Calculated properties

Compound & Case & Theory & Remark & W 4f7/2 binding energy (referenced to the Fermi level, calibrated to one measured line) [eV] & Binding energy offset of the tungsten 4f7/2 photoemission peak from the substrate's own peak [eV] \\
\hline
clean W(110) & W atom (in C5O5W; bonded to 5 C, and to 3 W of the surface) of reacted W(CO)6 (split into C5O5W (on W) and CO (on W)), surface coverage 0.88 nm⁻² & PBEsol ΔSCF on r2SCAN+rVV10 geometries & its lab check passed, but had no case like this; other products may be lower; less sure for a transition metal in a compound & 31.10 & -0.29 \\